Calculated properties

We ran SCAN on CdCuO2 (#160) (+1% axial strain in the [0001] direction) and found that its calculated electronic band gap is 0.00 eV.
We ran WC on W4S3Se5 (P3m1) (P3m1 order with 10% unlike pairs) and found that its calculated electronic band gap is 0.71 eV.
When cubic cesium lead bromide (+3% axial strain in the [110] direction) is calculated with GW (G0W0 from PBE), the calculated electronic band gap is 2.31 eV.
When Zr3Ge3N8 (Imm2) (+1% uniaxial strain along [001]) is calculated with HSE06@PBE, the calculated electronic band gap is 1.74 eV.